{"compound": "short-circuited metal-insulator-metal stack (metal: Pt(111), insulator: wurtzite AlN(0001))", "system": "8 cation planes thick, fcc Pt strained to fit the film, abrupt single-domain model, with 1/3 N added for each outermost cation at its top interface, polarized toward the top interface", "method": "LDA on r²SCAN+rVV10 geometries", "remark": "not checked against measurements; an electrode reconstructed; an electrode reconstructed in the reference capacitor", "shift of the top interface's electron barrier from the stoichiometric interface's [eV]": -0.39}
{"compound": "a shorted capacitor of polar (Pca21) Hf0.5Zr0.5O2 (001) between RuAl(110) electrodes", "system": "8 cation planes thick, ordered alloy, CsCl-type RuAl strained to fit the film, abrupt single-domain model, polarization counted from cubic fluorite, with 1/2 O added and 1/2 H added for each outermost cation at its top interface, polarized toward the top interface", "method": "PBEsol on r²SCAN+rVV10 geometries", "remark": "not checked against measurements", "shift of the top interface's electron barrier from the stoichiometric interface's [eV]": 0.19}